Calculated properties

With PET-OMat-S (machine-learned potential), we obtain for Fe3SnAl2 [P4/mmm] a second-order elastic constant C$_{44}$ of 97.42 GPa, a Poisson's ratio ν$_H$ in the Hill approximation of 0.282, an aggregate compressional wave velocity V$_P$ of 6.018 km/s, a transverse elastic wave velocity in the polycrystal of 3.313 km/s and a Debye characteristic temperature from elastic data of 467.7 K.
Calculations on GaHf$_2$Si$_3$ [R$\bar{3}$m] with PET-OMAD-S (machine-learned potential) yield a second-order elastic constant C$_{44}$ of 10.59 GPa, a Poisson's ratio ν$_H$ in the Hill approximation of 0.439, an aggregate compressional wave velocity V$_P$ of 4.024 km/s, a transverse elastic wave velocity in the polycrystal of 1.324 km/s and a Debye characteristic temperature from elastic data of 180.2 K.
Calculations on Ti$_2$Si$_5$C$_7$ [R3m] with PET-OMat-S+D3(BJ) (machine-learned potential) yield a second-order elastic constant C$_{44}$ of 52.92 GPa, a Poisson's ratio ν$_H$ in the Hill approximation of 0.285, an aggregate compressional wave velocity V$_P$ of 9.732 km/s, a transverse elastic wave velocity in the polycrystal of 5.332 km/s and a Debye characteristic temperature from elastic data of 795.2 K.
With PET-OMAD-S (machine-learned potential), we obtain for Ni$_2$LiP$_2$ [I4/mmm] a second-order elastic constant C$_{44}$ of 42.87 GPa, a Poisson's ratio ν$_H$ in the Hill approximation of 0.351, an aggregate compressional wave velocity V$_P$ of 6.125 km/s, a transverse elastic wave velocity in the polycrystal of 2.934 km/s and a Debye characteristic temperature from elastic data of 421.5 K.
Calculations on Al$_4$CuIr$_2$Ag [P4mm] with PET-OMat-S (machine-learned potential) yield a second-order elastic constant C$_{44}$ of 32.52 GPa, a Poisson's ratio ν$_H$ in the Hill approximation of 0.356, an aggregate compressional wave velocity V$_P$ of 4.496 km/s, a transverse elastic wave velocity in the polycrystal of 2.128 km/s and a Debye characteristic temperature from elastic data of 293.1 K.
With PET-OMat-S (machine-learned potential), we obtain for BaMnCoP2 [I-4m2] a second-order elastic constant C$_{44}$ of 40.04 GPa, a Poisson's ratio ν$_H$ in the Hill approximation of 0.244, an aggregate compressional wave velocity V$_P$ of 5.065 km/s, a transverse elastic wave velocity in the polycrystal of 2.949 km/s and a Debye characteristic temperature from elastic data of 368.8 K.
Calculations on PdMn$_2$Ti$_3$ [P4/mmm] with SevenNet-0 (machine-learned potential) yield a second-order elastic constant C$_{44}$ of 75.25 GPa, a Poisson's ratio ν$_H$ in the Hill approximation of 0.332, an aggregate compressional wave velocity V$_P$ of 6.154 km/s, a transverse elastic wave velocity in the polycrystal of 3.086 km/s and a Debye characteristic temperature from elastic data of 427.9 K.
With PET-MAD-S 1.6 (machine-learned potential), we obtain for Rb2KI3 [P-3m1] a second-order elastic constant C$_{44}$ of 10.01 GPa, a Poisson's ratio ν$_H$ in the Hill approximation of 0.249, an aggregate compressional wave velocity V$_P$ of 2.388 km/s, a transverse elastic wave velocity in the polycrystal of 1.381 km/s and a Debye characteristic temperature from elastic data of 125.2 K.
With EAM (force field), we obtain for Cu$_8$NiCo$_3$ [P$\bar{3}$m1] a second-order elastic constant C$_{44}$ of 48.25 GPa, a maximum zone-centre vibrational frequency of the computational cell of 292.6 cm-1, a formation energy referenced to the P$\bar{3}$m1 phases of NiCu$_2$ and CoCu$_2$ of 0.162 meV atom⁻¹, a Poisson's ratio ν$_H$ in the Hill approximation of 0.310, an aggregate compressional wave velocity V$_P$ of 4.863 km/s and a transverse elastic wave velocity in the polycrystal of 2.553 km/s.
With MACE-MPA-0 (machine-learned potential), we obtain for YLiSTe [P3m1] a second-order elastic constant C$_{44}$ of 10.86 GPa, a Poisson's ratio ν$_H$ in the Hill approximation of 0.296, an aggregate compressional wave velocity V$_P$ of 3.936 km/s, a transverse elastic wave velocity in the polycrystal of 2.120 km/s and a Debye characteristic temperature from elastic data of 233.8 K.
Calculations on ZrRuNiSi2 [I-4m2] with SevenNet-0 (machine-learned potential) yield a second-order elastic constant C$_{44}$ of 42.57 GPa, a Poisson's ratio ν$_H$ in the Hill approximation of 0.386, an aggregate compressional wave velocity V$_P$ of 5.749 km/s, a transverse elastic wave velocity in the polycrystal of 2.476 km/s and a Debye characteristic temperature from elastic data of 339.1 K.
With PET-OMat-S (machine-learned potential), we obtain for Ag2InGaSe4 [I-42m] a second-order elastic constant C$_{44}$ of 22.40 GPa, a Poisson's ratio ν$_H$ in the Hill approximation of 0.348, an aggregate compressional wave velocity V$_P$ of 3.562 km/s, a transverse elastic wave velocity in the polycrystal of 1.720 km/s and a Debye characteristic temperature from elastic data of 191.1 K.
With BEEF-vdW, we obtain for Cd4S2SeTe [P3m1] a second-order elastic constant C$_{44}$ of 11.97 GPa, a Poisson's ratio ν$_H$ in the Hill approximation of 0.352, an aggregate compressional wave velocity V$_P$ of 3.474 km/s, a transverse elastic wave velocity in the polycrystal of 1.658 km/s and a Debye characteristic temperature from elastic data of 178.5 K.
Calculations on TiHf$_2$N [P6$_3$/mmc] with MACE-MPA-0 (machine-learned potential) yield a second-order elastic constant C$_{44}$ of 61.13 GPa, a Poisson's ratio ν$_H$ in the Hill approximation of 0.293, an aggregate compressional wave velocity V$_P$ of 5.102 km/s, a transverse elastic wave velocity in the polycrystal of 2.759 km/s and a Debye characteristic temperature from elastic data of 361.4 K.
Calculations on ZrLa$_2$MgO$_6$ [R3] with SevenNet-l3i5 (machine-learned potential) yield a second-order elastic constant C$_{44}$ of 59.33 GPa, a Poisson's ratio ν$_H$ in the Hill approximation of 0.261, an aggregate compressional wave velocity V$_P$ of 5.623 km/s, a transverse elastic wave velocity in the polycrystal of 3.199 km/s and a Debye characteristic temperature from elastic data of 442.2 K.
With PET-OMAD-S (machine-learned potential), we obtain for Zn$_3$Mg$_2$S$_4$Te [R3m] a second-order elastic constant C$_{44}$ of 14.78 GPa, a Poisson's ratio ν$_H$ in the Hill approximation of 0.340, an aggregate compressional wave velocity V$_P$ of 4.822 km/s, a transverse elastic wave velocity in the polycrystal of 2.375 km/s and a Debye characteristic temperature from elastic data of 282.5 K.
Calculations on AlCoNiTi [F$\bar{4}$3m] with DFT (PBEsol) yield a second-order elastic constant C$_{44}$ of 113.0 GPa, a Poisson's ratio ν$_H$ in the Hill approximation of 0.337, an aggregate compressional wave velocity V$_P$ of 6.564 km/s, a transverse elastic wave velocity in the polycrystal of 3.255 km/s and a Debye characteristic temperature from elastic data of 473.1 K.
With PET-OMat-S (machine-learned potential), we obtain for MgY2GeO6 [R-3] a second-order elastic constant C$_{44}$ of 57.96 GPa, a Poisson's ratio ν$_H$ in the Hill approximation of 0.266, an aggregate compressional wave velocity V$_P$ of 6.293 km/s, a transverse elastic wave velocity in the polycrystal of 3.552 km/s and a Debye characteristic temperature from elastic data of 522.9 K.
Calculations on Mo$_4$RuNb$_2$ [R3m] with SevenNet-l3i5 (machine-learned potential) yield a second-order elastic constant C$_{44}$ of 45.71 GPa, a Poisson's ratio ν$_H$ in the Hill approximation of 0.391, an aggregate compressional wave velocity V$_P$ of 5.499 km/s, a transverse elastic wave velocity in the polycrystal of 2.325 km/s and a Debye characteristic temperature from elastic data of 309.5 K.
With PET-OMat-S (machine-learned potential), we obtain for YSrSi$_4$ [I$\bar{4}$m2] a second-order elastic constant C$_{44}$ of 26.40 GPa, a Poisson's ratio ν$_H$ in the Hill approximation of 0.322, an aggregate compressional wave velocity V$_P$ of 5.195 km/s, a transverse elastic wave velocity in the polycrystal of 2.660 km/s and a Debye characteristic temperature from elastic data of 321.2 K.
With SevenNet-0 (machine-learned potential), we obtain for NbTi$_3$C$_4$ [R$\bar{3}$m] a second-order elastic constant C$_{44}$ of 166.2 GPa, a Poisson's ratio ν$_H$ in the Hill approximation of 0.276, an aggregate compressional wave velocity V$_P$ of 9.031 km/s, a transverse elastic wave velocity in the polycrystal of 5.021 km/s and a Debye characteristic temperature from elastic data of 759.9 K.
Calculations on CuLiAu$_6$Sc$_4$ [I4mm] with SevenNet-0 (machine-learned potential) yield a second-order elastic constant C$_{44}$ of 26.09 GPa, a Poisson's ratio ν$_H$ in the Hill approximation of 0.396, an aggregate compressional wave velocity V$_P$ of 3.541 km/s, a transverse elastic wave velocity in the polycrystal of 1.472 km/s and a Debye characteristic temperature from elastic data of 188.3 K.
With MACE-MPA-0 (machine-learned potential), we obtain for SnRh$_5$ [R32] a second-order elastic constant C$_{44}$ of 57.45 GPa, a Poisson's ratio ν$_H$ in the Hill approximation of 0.349, an aggregate compressional wave velocity V$_P$ of 5.283 km/s, a transverse elastic wave velocity in the polycrystal of 2.545 km/s and a Debye characteristic temperature from elastic data of 346.6 K.
Calculations on GaAlNb$_8$Ge$_2$ [P422] with PET-MAD-S 1.6 (machine-learned potential) yield a second-order elastic constant C$_{44}$ of 115.2 GPa, a maximum zone-centre vibrational frequency of the computational cell of 405.1 cm-1, a Poisson's ratio ν$_H$ in the Hill approximation of 0.241, an aggregate compressional wave velocity V$_P$ of 6.081 km/s, a transverse elastic wave velocity in the polycrystal of 3.553 km/s and a Debye characteristic temperature from elastic data of 455.4 K.